compound; case; functional; minimum adsorbate–surface Cl–Rh distance [Å]; longest chlorine-silicon bond length in the adsorbate [Å]
SiCl4 adsorbed on silicon-terminated RhSi(011) with the MnP structure (lattice axes b < a < c) and a precoverage of 20.2 Rh per nm²; lateral cell area: 1.58 nm²; rev-vdW-DF2; 2.45; 2.08